Simulation summary

DFT (r2SCAN) run on InGa6P7 [Imm2], +0.8% biaxial strain in the (001) plane finished: mean atomic volume = 21.2 Å3/atom
rev-vdW-DF2 run on Ga4AlAsSb4 [R3m] finished: density of states within about 0.2 eV of the Fermi energy = 0.035 states/eV per atom